With r2SCAN+rVV10, we obtain for the etch step (*N)3SiF + HF(g) + H2O(g) → (*N)2SiF2 + *NH + H2O(g) (HF breaking the Si-N back bond, with H2O as the proton's relay) on amorphous Si3N4 with 4.3 NH2 and 4.3 NH per nm² (at a site where one Si atom starts bonded to F at 1.59, N at 1.73, N at 1.76, N at 1.78 Å, 1.16 nm² cell) (remark: one patch of a glass that a learned potential made; one site of one small amorphous model; the surface is metastable, as it has a lower form) a Si-F distance at the transition state (a bond that the reaction forms) of 2.29 Å, a O-H distance at the transition state (a bond that the reaction forms) of 1.02 Å, a N-H distance at the transition state (a bond that the reaction forms) of 1.05 Å, a F-H distance at the transition state (a bond that the reaction breaks) of 1.49 Å, a O-H distance at the transition state (a bond that the reaction breaks) of 1.71 Å and a Si-N distance at the transition state (a bond that the reaction breaks) of 1.87 Å.
With HSE06 on r2SCAN geometries, we obtain for an O atom (bonded to 1 In and 2 Ga; 3.01 Å from the defect) at an O vacancy (charge +2; the missing O was bonded to 1 In and 2 Zn; nearest metals In at 2.3 Å, Zn at 2.5 Å, Zn at 2.8 Å, Ga at 3.2 Å and Ga at 3.4 Å) in low-density amorphous InGaZnO4 (4.75 g/cm³) (remark: such values missed their lab check; a learned potential made the glass) a quadrupole coupling C_Q of ¹⁷O of -5.43 MHz.
With PBE0-D3(BJ), we obtain for the gas-phase reaction P(NiPr2)3 → PH(NiPr2)2 + iPrN=CMe2 (remark: not checked against measurements) a reaction enthalpy at 298 K of 61.8 kJ/mol and a reaction entropy at 298 K and 1 bar of 243 J/(mol K).
Calculations on tetragonal (P42/nmc) Hf0.5Zr0.5O2 with Sc on 6.25% of the cation sites and F on 3.12% of the anion sites (stress-free, one quasi-random Hf15Zr15Sc2O62F2 cell) with HSE06 on r2SCAN+rVV10 geometries (remark: the same calculation in r2SCAN+rVV10 missed its lab check) yield an energy relative to the polar Pca21 phase of 56.6 meV per formula unit.
With optB88-vdW//rev-vdW-DF2, we obtain for the reaction Mo(N(CH3)2)* → Mo* + N(CH3)2* on Si-terminated tetragonal MoSi2(112) (remark: this method puts whole depositions too far uphill) a reaction energy (each species adsorbed separately) of 0.28 eV.
Calculations on one Bi interstitial in carbon-doped oxide (SiCOH) with one in four bridges being CH2 (charge -1, Fermi level at mid-gap, mean over cells' lowest sites) with DD-PBE0 on r2SCAN geometries (remark: not checked against measurements; the glass is a bond-switching model) yield a solution energy (against a free Bi atom) of 2.13 eV.
Calculations on an H atom (neighbours Ga at 1.87 Å (which has 4 O); nearest O at 2.55 and 2.75 Å; H at 0.908 Å) at an O vacancy holding two H (charge +1; as H2; the missing O was bonded to 1 In and 2 Ga; nearest metals Ga at 2.1 Å, In at 2.5 Å, Ga at 2.6 Å, Ga at 2.9 Å and Ga at 3.4 Å) in amorphous oxide with a metal composition of In:Ga:Zn = 1:4:1 with r²SCAN (remark: not checked against measurements; a learned potential made the glass; this form is never the stable one in HSE06) yield an isotropic ¹H hyperfine coupling of 270 MHz, a principal ¹H hyperfine value (smallest in size) of 258 MHz, a principal ¹H hyperfine value (middle in size) of 259 MHz and a principal ¹H hyperfine value (largest in size) of 292 MHz.
Calculations on Nb_Si in 4H-carborundum (on the quasi-cubic site of Si, net spin 0 μB at charge +1 and 1 μB at charge 0) with HSE06 yield a transition level above valence band (+1/0) of 2.10 eV and a transition level below conduction band (+1/0) of 1.04 eV.
With r2SCAN+rVV10, we obtain for a (110) superlattice of rutile TiO2 and HfO2 (1 and 1 cation planes in turn, stress-free, space group Pm) (remark: not checked against measurements) an effective coordination number of Hf of 6, a largest displacement of Hf from its ideal site of 0.02 Å and a largest displacement of O from its ideal site of 0.08 Å.
Calculations on gaseous SiH3(NSi2H6) (name: trisilylamine (TSA)) with ωB97M-V//ωB97X-D3(BJ) yield a N 2p share of the orbital emptied by vertical ionization of 62 %, a H 1s share of the orbital emptied by vertical ionization of 34 % and a root-mean-square radius of the orbital emptied by vertical ionization of 1.9 Å.
With RPBE ΔSCF on r2SCAN+rVV10 geometries, we obtain for an O atom (bonded to H and C, and to Ti of the surface) of intact adsorbed acetic acid on clean C54 TiSi2(001) surface (coverage 0.64 per nm²) (remark: its lab check passed, but had no case like this; the thin slab distorts; the surface is metastable, as it has a lower form) a core-level O 1s binding energy (from the Fermi level, calibrated to one measured line) of 533.79 eV.
Calculations on P_Al in aluminium nitride (charge -2, P relaxed off the site) with HSE06 yield an on-site force constant of P (softest direction) of 12.5 eV/Å², an on-site force constant of P (intermediate direction) of 15.0 eV/Å² and an on-site force constant of P (stiffest direction) of 19.1 eV/Å².
Calculations on an O atom (bonded to 2 Si at 1.64 to 1.68 Å with an angle of 143°; 5.7 Å from the defect's centre; 0.1 Å into the Si0.75Ge0.25 from the Si0.75Ge0.25/SiO2 interface at the channel's upper face) at interstitial H (charge -1; 1.4 Å into the amorphous SiO2 from the Si0.75Ge0.25/SiO2 interface at the channel's upper face) in a stack of HfO2/SiO2 on Si0.75Ge0.25(001) strained to Si with PBEsol ΔSCF on HSE06 geometries (remark: atoms' shifts narrowly missed their lab check; one small model of the interface; the alloy is an ordered stand-in; includes this model's interface dipole) yield a core-level O 1s binding-energy shift (relative to the mean line inside the amorphous SiO2 on the channel's upper face without the defect) of -1.28 eV, an initial-state part of the O 1s shift (relative to the mean line inside the amorphous SiO2 on the channel's upper face without the defect) of -0.21 eV and a final-state (screening) part of the O 1s shift (relative to the mean line inside the amorphous SiO2 on the channel's upper face without the defect) of -1.07 eV.
With rev-vdW-DF2//r2SCAN+rVV10, we obtain for HCOOH adsorbed on bare α-Al2O3(0001) (coverage 0.73 per nm², intact) (remark: at best metastable, as a reacted form is lower in r2SCAN+rVV10) an adsorption energy (negative if bound) of -1.35 eV.
Calculations on gaseous In(allyl) (name: (allyl)indium) with binary-encounter-Bethe (BEB) theory on Hartree-Fock orbitals with an ωB97M-V threshold (remark: not checked against measurements; a structure keeps a stray imaginary mode) yield a total electron-impact ionization cross section at 8 eV of 0.160 Å², a total electron-impact ionization cross section at 10 eV of 1.23 Å², a total electron-impact ionization cross section at 12 eV of 2.28 Å², a total electron-impact ionization cross section at 15 eV of 3.72 Å², a total electron-impact ionization cross section at 20 eV of 6.18 Å² and a total electron-impact ionization cross section at 30 eV of 9.43 Å².
Calculations on an O atom (neighbours In at 2.04 Å (which has 5 O), In at 2.05 Å (5 O), In at 2.09 Å (4 O); 2.63 Å from the defect) at interstitial H (charge -1; as H on metal; nearest metals In at 1.9 Å, In at 2.3 Å, Zn at 2.6 Å, Zn at 2.9 Å and In at 3.2 Å) in a-InZnO (In:Zn = 5:1) with r²SCAN (remark: not checked against measurements; a learned potential made the glass; usually not the lowest form at this charge; without the cell's charged background, about 0.2 eV higher per unit of positive charge; with the core hole its sign may differ) yield an initial-state O 1s binding-energy shift (relative to its element's mean in the defect-free film) of -0.43 eV and an initial-state O 1s binding-energy shift (relative to the same atom without the defect) of -0.32 eV.
With r2SCAN + Boltzmann transport with a constant relaxation time, we obtain for tetragonal Pd5GaP [P4/mmm] (r2SCAN structure) (remark: this method missed its lab check on Hall coefficients for a constant mean free path; the lattice has imaginary phonons at 295 K in one or more functionals; the mean Hall coefficient's sign depends on the scattering that is assumed) an ordinary weak-field Hall coefficient at 295 K (negative if electron-like) (field along a) of 3.67 ×10⁻¹⁰ m³/C, an ordinary weak-field Hall coefficient at 295 K (negative if electron-like) (field along c) of 0.649 ×10⁻¹⁰ m³/C and an ordinary weak-field Hall coefficient at 295 K (negative if electron-like) (averaged over directions) of 2.66 ×10⁻¹⁰ m³/C.
With r²SCAN, we obtain for the (Cu_i–Si_Hf) defect complex in monoclinic hafnium dioxide (in its lowest form at each charge) (remark: not checked against measurements) a transition level above valence band (+3/+2) of 0.34 eV, a pressure coefficient of the transition level's height above the valence band (+3/+2) of -13 meV/GPa and a pressure coefficient of the transition level's depth below the conduction band (+3/+2) of 19 meV/GPa.
Calculations on stepped Mo(110) with a single Mo adatom and a close-packed step having Mg at every second edge position with r2SCAN+rVV10 (remark: this method missed its lab check on barriers; the adatom is metastable, as it's lower once it enters or rearranges the surface; the slab's magnetism may be an artefact; the added element's arrangement is assumed) yield a hopping barrier on the upper terrace of 0.614 eV, a hopping barrier along the step's foot of 0.961 eV, a barrier for descending the step by a hop, from its upper edge of 2.089 eV, a Ehrlich-Schwoebel barrier by a hop (descent saddle less terrace saddle) of 1.758 eV, a barrier for descending the step by exchange, from its upper edge of 0.549 eV and a Ehrlich-Schwoebel barrier by exchange (descent saddle less terrace saddle) of 0.218 eV.
With r2SCAN-D4/SMD//B3LYP-D4 with no outer waters, we obtain for the half-cell reaction [VOF2(H2O)3]⁺ + H⁺ + e⁻ → [VF2(OH)(H2O)3]⁺ in water (remark: the same calculation in ωB97M-V/SMD missed its lab check; the method's mean absolute error on like measurements is 0.26 V) a standard reduction potential vs SHE of 0.54 V.
Calculations on the (V_Si–C_Si) defect complex in elemental silicon (charge -1, Cs symmetry, atom: the defect's C, with 3 Si as neighbours) with r²SCAN yield an on-site force constant (stiffest axis, with all other atoms held) of 22.6 eV/Å², an on-site force constant (middle axis, with all other atoms held) of 22.1 eV/Å² and an on-site force constant (softest axis, with all other atoms held) of 4.59 eV/Å².
Calculations on HF on an initially clean (110) surface of GaP (coverage 0.80 per nm², intact) with HSE06-D3//r2SCAN+rVV10 (remark: the same calculation in r2SCAN+rVV10 missed its lab check) yield an adsorption energy (negative if bound) of -0.58 eV.
Calculations on t-ZrO2:Zn (P42/nmc) with 3.12% Zn on the cation sublattice and 1.56% charge-compensating V_O on the O sublattice (stress-free, one quasi-random Zr31ZnO63 cell) with r2SCAN+rVV10 (remark: this method missed its lab check) yield an energy relative to the polar Pca21 phase of 12.3 meV per formula unit.
Calculations on a free pair of neutral mercury and bismuth atoms (lowest electronic state found, classical scattering by the repulsive part of the potential, by centre-of-mass energy) with scalar-relativistic MP2 (remark: not checked against measurements) yield a momentum-transfer cross section (at 100 eV) of 6.31 Å² and a momentum-transfer cross section (at 300 eV) of 4.25 Å².